{"compound": "Cs2Rb2HgSb2", "space_group": "R-3m", "method": "DFT-LDA", "hole conductivity effective mass (directional harmonic mean) [m0]": 0.941, "GH [GPa]": 5.23, "aggregate Young's modulus Y (VRH) [GPa]": 14.17, "elastic tensor component C11 [GPa]": 23.90, "elastic tensor component C12 [GPa]": 10.61}
{"compound": "LiNbRuSi", "space_group": "F-43m", "method": "r2SCANh", "volume [Å³ per atom]": 13}
{"compound": "Ta12IrRh3", "space_group": "Fm-3, #202", "method": "r2SCAN meta-GGA", "volume [Å³ per atom]": 17}
{"compound": "Au3NbSeTe3", "space_group": "R3m", "method": "DD-RSH-CAM", "computed band gap [eV]": 1.5}
{"compound": "InSnO3", "space_group": "P-31m", "method": "r2SCAN+D3(BJ)", "volume [Å³ per atom]": 17}
{"compound": "Zr4C2AsO", "space_group": "R-3m, #166", "method": "r2SCAN meta-GGA", "volume [Å³ per atom]": 15}
{"compound": "CoNiAlSi2", "space_group": "P2/c, #13", "method": "DFT (PBEsol)", "D(E) averaged from about 0.4 eV below to about 0.4 eV above EF [states/eV per atom]": 0.228}
{"compound": "Sc2Ru4GaTl", "space_group": "P4/mmm, #123", "method": "vdW-DF2", "volume [Å³ per atom]": 17}